crystal & symmetry & system & functional & remark & result \\
\hline
AuZn₄Al₅ & Cm & on the lattice of AuCu4Al5 & PBEsol & - & average distance from each atom to its closest neighbor 2.465 Å; avg. 1NN shell distance (Zn site) 2.605 Å \\
Sn₂S₃Se & Pm & +3% biaxial strain in the (100) plane, other dimensions held & PBE+D3(BJ) & - & average distance from each atom to its closest neighbor 2.636 Å; min. Se–1NN distance 2.725 Å; longest Se–X distance (X = first-shell neighbor) 2.728 Å \\
Li₂MnCoAs₂ & P4̄m2 & +2.4% biaxial strain in the (001) plane, other dimensions held & PBE & doubtful & average distance from each atom to its closest neighbor 2.526 Å; min. Co–1NN distance 2.425 Å; longest Co–X distance (X = first-shell neighbor) 2.861 Å \\
TaW3Mo3 & Cm & +1% biaxial strain in the (001) plane, other dimensions held & PBE & - & average distance from each atom to its closest neighbor 2.751 Å; min. Mo–1NN distance 2.739 Å; longest Mo–X distance (X = first-shell neighbor) 3.272 Å \\
Fe₃Co₄Ni₅ & Pmm2 & +1.8% shear strain between [001] and [010] & PBEsol & - & average distance from each atom to its closest neighbor 2.435 Å; min. Fe–1NN distance 2.423 Å; longest Fe–X distance (X = first-shell neighbor) 2.500 Å \\
GeSc₂SeTe₃ & - & 2D form & PBEsol & - & average distance from each atom to its closest neighbor 2.765 Å; vertical distance between the top and bottom atoms 10.78 Å; a 3.980 Å; average of the 6 shortest interatomic distances from the Sc site 2.853 Å \\
HfWO5 & Pmn21 & on the lattice of TiWO5 & PBEsol & - & average distance from each atom to its closest neighbor 1.854 Å; avg. 1NN shell distance (Hf site) 1.935 Å \\
Sr₂TiPbO₆ & Fm3̄m & on the lattice of Ba2TiPbO6 & PBE & - & average distance from each atom to its closest neighbor 2.206 Å; average of the 12 shortest interatomic distances from the Sr site 2.960 Å \\
ZnRuPBi & R3m & on the lattice of CdRuPBi & PBE & - & average distance from each atom to its closest neighbor 2.582 Å; average of the 13 shortest interatomic distances from the Zn site 3.219 Å \\
TiNb & Cmmm & +3% biaxial strain in the (010) plane, other dimensions held & PBE & - & average distance from each atom to its closest neighbor 2.860 Å; min. Ti–1NN distance 2.860 Å; longest Ti–X distance (X = first-shell neighbor) 2.922 Å \\
NbW3S3Se5 & Cm & -1.5% uniaxial strain along [001], other dimensions held & PBE+D3(BJ) & - & average distance from each atom to its closest neighbor 2.463 Å; min. S–1NN distance 2.402 Å; longest S–X distance (X = first-shell neighbor) 2.439 Å \\
Si₂CGe & R3m & +4.5% biaxial strain in the (0001) plane, other dimensions held & PBE & - & average distance from each atom to its closest neighbor 2.103 Å; min. C–1NN distance 1.922 Å; longest C–X distance (X = first-shell neighbor) 2.240 Å \\
Ti₂SiSn & Pmmm & on the lattice of Ti2SiGe & PBEsol & - & average distance from each atom to its closest neighbor 2.615 Å; average of the 12 shortest interatomic distances from the Sn site 2.774 Å \\
Na3VAs2Cl2 & Fmm2 & on the lattice of Na3VP2Cl2 & PBE & - & average distance from each atom to its closest neighbor 2.443 Å; avg. 1NN shell distance (As site) 2.227 Å \\
InGa2As3 & P3m1 & - & PBEsol & - & average distance from each atom to its closest neighbor 2.479 Å; a 4.107 Å; c-axis lattice parameter 10.09 Å; average of the 4 shortest interatomic distances from the As site 2.519 Å \\
PdPt₃ & R3̄m & on the lattice of PdNi3 & PBEsol & - & average distance from each atom to its closest neighbor 2.507 Å; average of the 12 shortest interatomic distances from the Pt site 2.547 Å \\